HfSTe (space group P3m1, no. 156) | rev-vdW-DF2 | mean atomic volume 26.4 Å^3/atom
Ca4Cd4As3PCl4 (space group P-6m2, no. 187) | GGA-PBE | mixing enthalpy with respect to P-6m2 CdCaAsCl and P-6m2 CdCaPCl -0.003 meV/atom